{"formula": "RbTl2ClBr2", "sg": "Cm", "xc": "r2SCAN meta-GGA", "mixing enthalpy with respect to P-3m1 Tl3ClBr2 and P-3m1 Rb3ClBr2 [meV/atom]": 0.908}